Calculations on the (010) FrSeO2F surface [P21/m] (slab thickness = 13.2 Å) with hybrid DFT (HSE06) yield a surface energy of 0.16 J/m2.

Calculations on the strontium yttrium oxide SrYO [P-1] with hybrid DFT (HSE06) yield a density of states within about 0.4 eV of the Fermi level of 0.559 states/eV per atom.